Simulation summary

When the band of the Si-O stretch of O bonded to Hf and Si (mixed with the motion of the slab's own bonds; one mode per cell) at the reacting site after the step O-H* + Hf(MeCp)2Me(OMe) → O-Hf(MeCp)2(OMe)* + CH4 on α-cristobalite SiO₂(101) surface with 4.9 single silanol groups per nm² (1.6 nm² per periodic cell) is calculated with r2SCAN+rVV10 (remark: the product may have lower forms), the mean length of the stretching bonds is 1.596 Å, the Cartesian force constant between the bond's two atoms (along the bond) is 28.7 eV/Å² and the share of the named motion in the band is 43 %. We ran rev-vdW-DF2 on the band of the Si-H stretch of SiH bonded to three Si (2 modes per cell) at the reacting site before the step Si-H* + SiMe3Cl → Si-SiMe3* + HCl on Si(100)-(2×1):H with one H bonded to each Si of every dimer (1.2 nm² per periodic cell) and found that its mean length of the stretching bonds is 1.505 Å.